First-principles data

Compound  Space group  Method  Remark  Result
Mn2PN3  P1  r²SCAN+rVV10  -  largest site-resolved magnetic moment 3.99 μB; magnetisation μ0M 1.72 T
U₄BeSi₃  Pmmn  DFT-r2SCAN  -  largest site-resolved magnetic moment 0.92 μB; magnetisation μ0M 0.02 T; absolute value of the spin polarization at EF 3 %; E(lowest non-FM order) − E(FM) -18 meV per magnetic atom
VCoRhSi  F4̄3m  DFT-r2SCAN  -  largest site-resolved magnetic moment 1.52 μB; magnetisation μ0M 0.71 T; absolute value of the spin polarization at EF 100 %; E(lowest non-FM order) − E(FM) 77 meV per magnetic atom
UMgGa  P6̄2m  DFT-r2SCAN  the magnetic order is undecided  largest site-resolved magnetic moment 2.65 μB; absolute value of the spin polarization at EF 67 %
PuNi₅H₆  P3m1  DFT-r2SCAN  -  largest site-resolved magnetic moment 4.43 μB; magnetisation μ0M 0.81 T; absolute value of the spin polarization at EF 35 %; E(lowest non-FM order) − E(FM) 9 meV per magnetic atom
Sc₂AgAl₃  P6₃/mmc  DFT-r2SCAN  -  largest site-resolved magnetic moment 0.11 μB; magnetisation μ0M 0.04 T; absolute value of the spin polarization at EF 15 %; E(lowest non-FM order) − E(FM) 0.6 meV per magnetic atom
VO₂  Cm  r²SCAN+U  -  largest site-resolved magnetic moment 0.94 μB; magnetisation μ0M 0.40 T; E(lowest non-FM order) − E(FM) 17 meV per magnetic atom
EuCuIn₄  Cmcm  DFT-r2SCAN  -  largest site-resolved magnetic moment 6.86 μB; magnetisation μ0M 0.00 T; absolute value of the spin polarization at EF 0.0 %; E(lowest non-FM order) − E(FM) -4 meV per magnetic atom
orthorhombic perovskite SrOsO₃  -  DFT-r2SCAN  -  largest site-resolved magnetic moment 0.98 μB; magnetisation μ0M 0.38 T; absolute value of the spin polarization at EF 90 %; E(lowest non-FM order) − E(FM) 14 meV per magnetic atom
CsCr2NS2  P4/mmm  DFT-PBE  -  largest site-resolved magnetic moment 1.93 μB; magnetisation μ0M 0.00 T; absolute value of the spin polarization at EF 0.0 %; E(lowest non-FM order) − E(FM) -76 meV per magnetic atom
Cs₂TcF₆  P3̄m1  DFT-r2SCAN  -  largest site-resolved magnetic moment 1.73 μB; magnetisation μ0M 0.00 T; E(lowest non-FM order) − E(FM) -1 meV per magnetic atom
CsCoFeTe₃  Ama2  r²SCAN+rVV10  -  largest site-resolved magnetic moment 3.25 μB; magnetisation μ0M 0.00 T; E(lowest non-FM order) − E(FM) -195 meV per magnetic atom
Ti₂Tc  I4/mmm  DFT-r2SCAN  -  largest site-resolved magnetic moment 0.48 μB; magnetisation μ0M 0.30 T; absolute value of the spin polarization at EF 11 %; E(lowest non-FM order) − E(FM) 15 meV per magnetic atom
NaNb2O4  Pmm2  DFT-r2SCAN  the magnetic order is undecided  largest site-resolved magnetic moment 0.10 μB; magnetisation μ0M 0.04 T; absolute value of the spin polarization at EF 37 %; E(lowest non-FM order) − E(FM) 0.0 meV per magnetic atom
CaPb2IrO6  P21/c  DFT-r2SCAN  -  largest site-resolved magnetic moment 0.93 μB; magnetisation μ0M 0.00 T; absolute value of the spin polarization at EF 0.0 %; E(lowest non-FM order) − E(FM) -134.4 meV per magnetic atom
FeAl₂BO₆  Pmn2₁  r²SCAN+U  -  largest site-resolved magnetic moment 3.85 μB; magnetisation μ0M 0.00 T; E(lowest non-FM order) − E(FM) -2 meV per magnetic atom
Cs₅Co₂O₆(O₂)  C2/m  r²SCAN+U  -  largest site-resolved magnetic moment 2.83 μB; magnetisation μ0M 0.00 T
Co₄NiZn  Amm2  DFT-r2SCAN  -  largest site-resolved magnetic moment 1.97 μB; magnetisation μ0M 1.38 T; absolute value of the spin polarization at EF 44 %; E(lowest non-FM order) − E(FM) 95 meV per magnetic atom
MgFe₂TiO₆  R3  r²SCAN+U  -  largest site-resolved magnetic moment 3.94 μB; magnetisation μ0M 0.00 T; E(lowest non-FM order) − E(FM) -159 meV per magnetic atom
Li2CrN2  P-4m2  DFT-r2SCAN  -  largest site-resolved magnetic moment 1.75 μB; magnetisation μ0M 0.50 T; absolute value of the spin polarization at EF 100 %; E(lowest non-FM order) − E(FM) 6.7 meV per magnetic atom
Cs₂AgNiF₆  P4/mmm  DFT-HSE06  -  largest site-resolved magnetic moment 1.75 μB; magnetisation μ0M 0.00 T
V₃Tc₂F₁₅  C2  r²SCAN+U  -  largest site-resolved magnetic moment 2.07 μB; magnetisation μ0M 0.08 T; absolute value of the spin polarization at EF 100 %; E(lowest non-FM order) − E(FM) -114 meV per magnetic atom
spinel MgCr₂S₄  -  DFT-r2SCAN  -  largest site-resolved magnetic moment 2.80 μB; magnetisation μ0M 0.53 T; E(lowest non-FM order) − E(FM) 9 meV per magnetic atom
MgMn2P2  P-4m2  r²SCAN+rVV10  -  largest site-resolved magnetic moment 3.74 μB; magnetisation μ0M 0.00 T; E(lowest non-FM order) − E(FM) -540 meV per magnetic atom